According to r2SCAN+D3(BJ)-ATM, In$_{2}$GaP$_{2}$As (Cm, no. 8) has a hole effective mass (harmonic mean over directions) of 0.155 m₀.
At the PBEsol+D3 level, Al$_{2}$BP$_{2}$As (I$\bar{4}$m2, no. 119) shows a hole effective mass (harmonic mean over directions) of 0.287 m₀.
According to DFT-r2SCAN, Cs$_{2}$AgAuBr$_{5}$Cl (Fmm2, no. 42) has a hole effective mass (harmonic mean over directions) of 0.331 m₀ and a formation energy referenced to the I4/mmm phases of Cs$_{2}$AgAuCl$_{6}$ and Cs$_{2}$AgAuBr$_{6}$ of 2.96 meV/atom.
At the DFT-PBEsol level, Ba$_{4}$PI$_{5}$ (C2/m, no. 12) (remark: doubtful) shows a hole effective mass (harmonic mean over directions) of 2.809 m₀.
According to vdW-DF, La2YGa3N6 (C2) has a hole effective mass (harmonic mean over directions) of 1.496 m₀.
At the r2SCAN+D3(BJ) level, a two-dimensional (2D) nanosheet of UO$_{2}$F$_{2}$ (uranyl fluoride) (R$\bar{3}$m, no. 166) (2L) shows a hole effective mass (harmonic mean over directions) of 4.662 m₀.
At the r2SCAN+D3(BJ) level, a sheet of BiSbSeTe2 (R-3m) (3 layers) (remark: doubtful) shows a hole effective mass (harmonic mean over directions) of 1.449 m₀.
According to DFT-r2SCAN, Be$_{2}$Mg$_{5}$ZnS$_{8}$ (C2, no. 5) has a hole effective mass (harmonic mean over directions) of 0.632 m₀ and a formation energy referenced to the I$\bar{4}$2m phases of BeZn$_{3}$S$_{4}$ and BeMg$_{3}$S$_{4}$ of 2.283 meV/atom.
At the r2SCAN+rVV10 level, La$_{2}$GeI$_{2}$ (P$\bar{3}$m1, no. 164) (remark: doubtful) shows a hole effective mass (harmonic mean over directions) of 0.931 m₀.
According to vdW-DF-cx, Ga$_{2}$GeSe (I$\bar{4}$2d, no. 122) has a hole effective mass (harmonic mean over directions) of 0.066 m₀.
At the DFT-PBEsol level, MgHgTe2 (Pmn21) shows a hole effective mass (harmonic mean over directions) of 0.401 m₀, a polycrystalline shear modulus in the Voigt-Reuss-Hill approximation of 12.64 GPa, an aggregate Young's modulus Y (VRH) of 34.21 GPa, a Poisson's ratio (Voigt–Reuss–Hill average) of 0.353, a v$_{L}$ (polycrystal) of 3.079 km s⁻¹ and a S-wave velocity of the polycrystalline material of 1.468 km s⁻¹.
According to HSEsol, HgHI (P1, no. 1) (remark: doubtful) has a hole effective mass (harmonic mean over directions) of 3.199 m₀.
According to DFT-HSE06, CsRb$_{3}$Mg$_{4}$P$_{4}$ (I4mm, no. 107) has a hole effective mass (harmonic mean over directions) of 0.728 m₀ and a formation energy referenced to the P4/nmm phases of CsMgP and RbMgP of 3.230 meV/atom.
According to r2SCAN+SOC, BaAg2SiS2Te2 (C2) has a hole effective mass (harmonic mean over directions) of 0.472 m₀.
At the DFT-PBEsol level, Mg$_{2}$C (dimagnesium carbide) (Fm$\bar{3}$m, no. 225) (remark: doubtful) shows a hole effective mass (harmonic mean over directions) of 0.338 m₀.
At the DFT-r2SCAN level, AgAuO$_{3}$ (Cc, no. 9) shows a hole effective mass (harmonic mean over directions) of 2.843 m₀ and a formation energy referenced to the Fdd2 phases of Ag$_{2}$O$_{3}$ and Au$_{2}$O$_{3}$ of -16.54 meV/atom.